Simulation summary

Formula	Symmetry	Case	Method	Remark	Result
wet-etch step in which aqueous F⁻ breaks the Si-Br bond of Si(SiH3)3-Br (a model cluster for silicon previously etched with a halogen)	-	2 further explicit waters, etchant at 1 mol/L, associative path	r²SCAN-D4/SMD//B3LYP-D4	this method missed its lab check; no saddle was found, so a constrained structure stands in for it	G_rel(TS2) at 25 °C (Si–Br bond rupture, isolated reactants = 0) -42.0 kJ/mol
magnesium impurity at the CSL Σ5 (310)[001] symmetric tilt boundary in fcc iridium	-	one solute atom per 0.94 nm²	PBEsol	the same calculation in r2SCAN missed its lab check	solute binding energy at the most stable site relative to a substitutional site in bulk Ir, negative if bound -0.71 eV
ZnO	-	Ag–Sn complex (Ag(Zn)–Sn(Zn)), charge +2, spin 1/2, about C1 symmetry, nucleus: O with 3 Zn at 1.95 to 2.00 Å and 1 Ag at 2.03 Å, 2.03 Å from the atom with the most spin	HSE06	-	p-orbital spin population in the atom's PAW sphere 0.164 electrons
Si0.5Ge0.5(100)-(2×1), with one H on each dimer atom	-	Al atom (in AlCl2; bonded to 2 Cl, and to Si of the surface) of the adsorbed product of the step Si-H* + AlCl3 → Si-AlCl2* + HCl, coverage 0.82 per nm²	r²SCAN on r²SCAN+rVV10 geometries	one random arrangement of the alloy; the product may have lower forms	atoms-in-molecules (AIM) charge on Al in the ground state 2.12 e; Bader charge of Al with the core hole (hole charge included) 1.34 e; ΔN_Bader of the adsorbate (core-hole state minus ground state, overestimates charge transfer) 1.35
product complex for the gas-phase ligand-exchange reaction WBr5 + Al(CH3)2Cl → WBr4Cl + Al(CH3)2Br	-	doublet	ωB97X-D3(BJ)	-	relative entropy at 298 K and 1 bar (vs. separated reactants) -194.0 J/(mol K); Br···Al separation in the additional bonding contact between the reactants 2.45 angstrom; Br-Al MBO (additional reactant–reactant bond) 0.58; Hirshfeld group charge Q of the atoms originating from the first reactant 0.05 e; α minus β electron population on the first reactant's atoms 1.00
rutile TiO2	P42/mnm	Co incorporated on the Ti sublattice (Co(Ti)), charge -1, spin 2, about D2h symmetry, nucleus: Ti with 6 O at 1.94 to 1.99 Å, 3.55 Å from the atom with the most spin, mean of 4 alike	HSE06	not checked against measurements; the ground state is unsure	e²qQ/h of ⁴⁷Ti -19.6 MHz; asymmetry parameter η 0.52
bare Pd(111)	-	surface Pd atom (bonded to 9 Pd, and to N of the adsorbate; 0.1 Å above the adsorbate-free surface's top heavy atom; one of 2 alike) beside the adsorbed product of the step NH3 → NH2* + H* (NH3 dissociates at a bond to H), coverage 0.95 per nm²	PBEsol ΔSCF on r²SCAN+rVV10 geometries	the product may have lower forms	EB(Pd 3d5/2) (EF = 0, calibrated to one experimental line) 335.45 eV; Pd 3d5/2 binding energy shift relative to the substrate peak 0.37 eV
AlAs	F-43m	Si on As's site at the As core of the 30° Shockley partial, Burgers vector 1/6⟨112⟩, line along ⟨110⟩, glide plane (111), core structure: glide set, with its core atoms paired along the line, one defect per 16.1 Å of line	dielectric-dependent r²SCAN hybrid on r²SCAN geometries	the same calculation in r2SCAN missed its lab check in Si; includes the potential of a charged line, which depends on the cell	defect–dislocation binding energy for q = -1, positive for attraction 0.94 eV
Si vacancy with added 3 H near the interface of nitrided SiO2 on 4H-SiC(11-20)	-	2.2 Å into the 4H-SiC from interface 1	r2SCAN	one site in one model; one charge is only metastable; the defect moves or rebonds away from this site; includes a wider rearrangement of the stack; its depth differs with its charge; the same calculation in HSE06 missed its lab check	E(+3/+1) − EV in terms of the 4H-SiC valence band edge -0.72 eV; E(+2/+1) − EV in terms of the 4H-SiC valence band edge -1.60 eV
pristine platinum (111) substrate	-	surface Pt atom (bonded to 9 Pt, and to Cl of the adsorbate; level with the adsorbate-free surface's top heavy atom; one of 5 alike) beside the adsorbed product of the step MoOCl4 → MoOCl3* + Cl*, coverage 0.94 per nm²	RPBE ΔSCF on r²SCAN+rVV10 geometries	its lab check passed, but had no case like this; the program warned about the relaxation's electronic state; the product may have lower forms	EB(Pt 4f7/2) (EF = 0, calibrated to one experimental line) 70.97 eV; Pt 4f7/2 binding energy shift relative to the substrate peak -0.09 eV
tetragonal AlGaSb2	P-4m2	Ge incorporated on the Al sublattice (Ge(Al)), an ordered alloy	HSE06	this method missed its lab check	q_max (stable charge states) 1 e; lower end of the stable charge-state range 0.00 e
monoclinic ZrO2	P21/c	Co on Zr's site, charge -2, spin 3/2, about C1 symmetry, nucleus: Co with 6 O at 2.06 to 2.32 Å, part of the defect and with the most spin	r²SCAN on HSE06 geometries	-	N↑ − N↓ in the atom's Voronoi cell 2.706 electrons
hydroxylated α-Al2O3(0001), with 5.1 terminal OH and 5.1 bridging OH per nm²	-	recoil ejection of Al(OH) from the surface, kick along the outward normal to the group Al(OH) as a whole, which has 3 Al-O bonds to the surface and whose Al lies 2.31 Å below the highest atom, 1.37 nm² cell at 0 K, one trajectory after a recoil of 14.98 eV	r²SCAN molecular dynamics	-	magnetic moment summed over the atomic spheres of the Al(OH) at 6.62 fs 0.00 μ_B; magnetic moment summed over the atomic spheres of the Al(OH) at 13.56 fs 0.00 μ_B; magnetic moment summed over the atomic spheres of the Al(OH) at 23.37 fs 0.00 μ_B; magnetic moment summed over the atomic spheres of the Al(OH) at 35.37 fs 0.37 μ_B; magnetic moment summed over the atomic spheres of the Al(OH) at 54.87 fs 0.32 μ_B; magnetic moment summed over the atomic spheres of the Al(OH) at 80.32 fs 0.14 μ_B
hydrogen interstitial close to the amorphous Al2O3/amorphous Si3N4 interface	-	1.1 Å into the amorphous Si3N4 from interface 2, bonded to 1 O at charge +1, bonded to 1 Al + 1 Si at charge -1	TASK	one site in one model; a metastable level in HSE06; its depth differs with its charge; the same calculation in HSE06 missed its lab check	trap energy ET − EV for the +1/0 transition, with respect to the a-Si3N4 valence band 1.58 eV
hexagonal AlV2C	P63/mmc	vacancy-mediated migration of Ni, on Al's site, paired with a vacancy of Al	r2SCAN	this method missed its lab check	Q at fixed vacancy concentration 1.00 eV
hydroxylated α-cristobalite SiO2(101) (single silanols, 4.9 OH/nm²)	-	reaction O-H* + Si(OEt)4 + H2O → O-Si(OEt)3* + EtOH + H2O (first ligand exchange), 1.63 nm² cell	HSE06-D3(BJ)//r²SCAN+rVV10 with a ωB97M-V cluster correction	r2SCAN+rVV10 missed its lab check on barriers; a higher saddle may lie on the way	energy barrier relative to the adsorbed reactants 1.41 eV; energy of the transition state with respect to the infinitely separated reactants -0.65 eV; reverse activation energy relative to the adsorbed products 1.35 eV
H2O2 on an a-HfO2 slab with a surface density of 6.7 F per nm²	-	coverage 0.84 per nm², intact	ωB97M-V//r²SCAN+rVV10	not checked against measurements; one small patch, and a learned potential made the glass; the surface is metastable, as it has a lower form; a bond of the surface opens	energy of adsorption, negative when adsorption is favorable -1.24 eV
Cl loss from SiH2Cl2* to give SiH2Cl* and Cl* on the Si-terminated (111) facet of CoSi2 already carrying 5.4 Co adatoms per nm²	-	1.12 nm² cell	harmonic transition-state theory on optB88-vdW//rev-vdW-DF2	the same calculation in rev-vdW-DF2 missed its lab check on clean surfaces' barriers; the barrier may be far too high, as the path may not begin at the reactant's lowest pose; the program warned about an electronic state	log10 of the reverse rate coefficient in s⁻¹ per surface site at 300 °C, for unit coverages of the reacting species -4.5; log10 of the probability of reaction per surface impingement from the gas at 300 °C -0.1
Si-O bond breaking by acid hydrolysis (H3O⁺, aqueous) in the Si(OH)2F-OSi(OH)3 cluster model of SiO2	-	1 further explicit water, etchant at 1 mol/L, associative path	DLPNO-CCSD(T)/CBS//B3LYP-D4 plus ωB97M-V/SMD solvation	this method missed its lab check; with so few waters the separated reactants lie too high, so the etchant seems too reactive	Gibbs free energy of the third intermediate (adduct) relative to the separated reactants at 25 °C 92.8 kJ/mol; relative free energy of the product complex (PC) at 25 °C, with the sum of the isolated reactants set to zero 51.8 kJ/mol
MgZnO2 (Pmc21) with Al on 12.5% of the Mg sites (2.6×10²¹ cm⁻³)	-	ordered alloy, periodic array of neutral dopants, at the undoped r2SCAN lattice	r2SCAN	the same calculation in HSE06 missed its lab check	relative SOC correction to m_opt for the undoped host with rigid bands at the same electron concentration n 0.0 %
amorphous oxide with a metal composition of In:Ga:Zn = 1:3:6	-	Zn atom (bonded to 5 O; 2.69 Å from the defect) at an O vacancy holding two H (charge +2; as one H on metal and a hydroxyl; the missing O was bonded to 3 In and 1 Zn; nearest metals In at 2.2 Å, In at 2.4 Å, Zn at 2.5 Å, In at 3.1 Å and In at 3.2 Å)	r2SCAN	not checked against measurements; a learned potential made the glass; without the cell's charged background, about 0.2 eV higher per unit of positive charge; with the core hole its sign may differ	initial-state contribution to the Zn 1s binding energy shift from the average over Zn atoms in the defect-free film -0.18 eV; initial-state chemical shift of the Zn 1s XPS binding energy from the same atom's defect-free value 0.27 eV
amorphous indium gallium oxide with an atomic In:Ga ratio of 2:1	-	O atom (bonded to 2 In and 1 Ga; 3.16 Å from the defect) at an O vacancy with one H 4.4 Å away (charge +1; as H on metal; the missing O was bonded to 1 In and 2 Ga; the metals nearest to the vacant site are Ga at 2.1 Å, Ga at 2.5 Å, In at 2.7 Å, In at 3.1 Å and Ga at 3.2 Å)	r2SCAN	not checked against measurements; a learned potential made the glass; without the cell's charged background, about 0.2 eV higher per unit of positive charge; with the core hole its sign may differ	initial-state contribution to the O 1s binding energy shift from the average over O atoms in the defect-free film -0.08 eV; initial-state chemical shift of the O 1s XPS binding energy from the same atom's defect-free value -0.05 eV
reaction AlH3(N(CH3)3)* → AlH3* + N(CH3)3* on Rh(111) precovered with 1.9 acac per nm²	-	1.57 nm² cell, acac: acetylacetonate	RPBE//rev-vdW-DF2	the barrier may be too high, as the path starts above the reactants' lowest state; only an estimate, as no saddle converged	ETS relative to the gas-phase reactant 0.38 eV
GaAs	-	Ga–Ga complex (Ga(As)–Ga(As)), charge -1, spin 1/2, about C1 symmetry, nucleus: Ga with 4 Ga at 2.37 to 2.53 Å, part of the defect, 3.59 Å from the atom with the most spin	r²SCAN on HSE06 geometries	sensitive to the k-mesh; rough, as it's sensitive to the k-mesh; the isotropic part lacks core polarization; in a test radical the isotropic part was over 25% off the all-electron value	⁶⁹Ga isotropic hyperfine coupling 2.29 MHz; Ga-69 dipolar hyperfine constant A_dip (A∥ = A_iso + 2A_dip) 6.33 MHz